Computed values

| crystal | symmetry | system | method | remark | E_f [eV/atom] | measured |
|---|---|---|---|---|---|---|
| monoclinic ZnCd3S4 | Pm | P1 configuration, 42% heteroatomic pairs | AM05 | - | -0.6 | - |
| rhombohedral Pb2SSe | R-3m | - | LDA | doubtful: it includes the strain energy of another functional's geometry | -0.6 | - |
| tetragonal ZrS2 | P42/nmc | - | PET-MAD-S 1.6 (machine-learned potential) | - | -1.6 | ZrS2 (α, P-3m1): formation enthalpy -577.39 kJ/mol (298 K) |
| cubic Cd3WS6 | Fm-3m | - | PET-OMAD-S (machine-learned potential) | - | 0.1 | - |
| hexagonal NbW2CN2 | P-6m2 | - | SCAN | doubtful: it includes the strain energy of another functional's geometry | -0.6 | - |
| hexagonal AlNbC2 | P-6 | - | PBEsol | doubtful: it includes the strain energy of another functional's geometry | 0.4 | - |
| Ge3SSeTe | Cm | - | revPBE | doubtful: it includes the strain energy of another functional's geometry | -0.1 | - |
| NbMoO5 | I4mm | - | WC | doubtful: it includes the strain energy of another functional's geometry | -2.2 | - |
| LuHfNO2 | Pmma | - | MACE-MPA-0 (machine-learned potential) | - | -2.5 | - |
| Zn4SnSe4Te | R3m | - | PBE | - | -0.4 | - |
| Sn5GeSi4 | Imm2 | - | PET-OMat-S (machine-learned potential) | - | 0.1 | - |
| rhombohedral YbPbTe2 | R-3m | - | SevenNet-0 (machine-learned potential) | - | -1.0 | - |
| monoclinic SnGe7 | Cm | - | PBE | doubtful: it includes the strain energy of another functional's geometry | 0.1 | - |
| tetragonal Ta2Nb2CN3 | P4/mmm | - | PET-OMat-S (machine-learned potential) | - | -0.8 | - |
| hexagonal Al2Se3 | P61 | - | PBEsol | - | -0.8 | Al2Se3 (phase not stated): formation enthalpy -129 kcal/mol (298 K) |
| monoclinic Mo2Re2S5Se3 | Pm | - | LDA | doubtful: it includes the strain energy of another functional's geometry | -0.7 | - |
| cubic MnPb | P213 | - | PBE | doubtful: it includes the strain energy of another functional's geometry | 0.5 | - |
| SrAl2ZrO6 | R32 | - | LDA | - | -3.5 | - |
| monoclinic Mg2GeSiN4 | Pc | - | PET-OMat-S (machine-learned potential) | - | -0.9 | - |
| Ga3AlO6 | R3 | - | PBEsol | doubtful: it includes the strain energy of another functional's geometry | -2.2 | - |
| PbNbO3 | Pm-3m | - | LDA | - | -2.3 | - |
| PtNi3Si4 | R3 | - | WC | doubtful: it includes the strain energy of another functional's geometry | -0.4 | - |
| orthorhombic TiWCu2 | Pmm2 | - | LDA | doubtful: it includes the strain energy of another functional's geometry | 0.2 | - |
| IrCo3Si4 | Pm | - | PET-OMat-S (machine-learned potential) | - | -0.6 | - |